[rev-vdW-DF2] bare α-Al2O3(0001), ordered monolayer of the carboxylic acid C11H5F17O2 (R-COOH → RCOO* + H*, R = 1H,1H,2H,2H-perfluorodecyl, H* on a surface anion), 2.56 molecules per nm², 1 per cell: tail gauche bond count = 0 per cell, mean count of surface attachment bonds = 2 per molecule, mean molecule–substrate oxygen–aluminum bond distance = 1.88 Å
[rev-vdW-DF2] adsorbate-free Cu(100) surface, ordered monolayer of the thiol C11H24S (R-SH → RS* + ½ H2, R = undecyl), coverage 5.26 molecules nm⁻², 2 per surface cell (remark: without the metal adatoms that real thiolates bind): tail gauche bond count = 0 per cell, mean count of surface attachment bonds = 3.5 per molecule, mean molecule–substrate sulfur–copper bond distance = 2.38 Å
[rev-vdW-DF2] pristine (101) face of TiO2 in the anatase structure, ordered monolayer of the alcohol C12H26O (R-OH → RO* + H*, R = dodecyl, H* on a surface anion), coverage 5.17 molecules nm⁻², 2 per surface cell (remark: protons moved, so the layer isn't quite the equation's product): tail gauche bond count = 0 per cell, mean count of surface attachment bonds = 1 per molecule, mean molecule–substrate oxygen–titanium bond distance = 2.07 Å
[rev-vdW-DF2] bare (100) surface of TiN, ordered monolayer of the phosphonic acid C11H25O3P (R-PO(OH)2 → RPO3H* + ½ H2, R = undecyl), coverage 3.2 molecules nm⁻², 2 per surface cell: tail gauche bond count = 0 per cell, mean count of surface attachment bonds = 2 per molecule, mean molecule–substrate oxygen–titanium bond distance = 2.08 Å
[rev-vdW-DF2] adsorbate-free W(110) surface, ordered monolayer of the phosphonic acid C8H19O3P (R-PO(OH)2 → RPO3* + H2, R = octyl), coverage 4.04 molecules nm⁻², 2 per surface cell: tail gauche bond count = 0 per cell, mean count of surface attachment bonds = 3 per molecule, mean molecule–substrate oxygen–tungsten bond distance = 2.07 Å